Simulation summary

| compound | space group | functional | result |
|---|---|---|---|
| C$_{18}$H$_{17}$NO | P$\bar{1}$, no. 2 | r²SCAN+rVV10 | elastic constant C$_{24}$ -1.7 GPa; elastic constant C$_{25}$ 0.8 GPa; elastic constant C$_{26}$ -1.7 GPa; elastic constant C$_{34}$ -0.1 GPa; elastic constant C$_{35}$ -0.9 GPa; elastic constant C$_{36}$ -0.7 GPa |
| Ca$_{2}$CuP$_{2}$O$_{8}$ | C2/m, no. 12 | DFT-r2SCAN | elastic constant C$_{44}$ -3.6 GPa; elastic constant C$_{55}$ 33.5 GPa; elastic constant C$_{66}$ 22.2 GPa; elastic constant C$_{15}$ -5.0 GPa; elastic constant C$_{25}$ 7.3 GPa; elastic constant C$_{35}$ -5.4 GPa |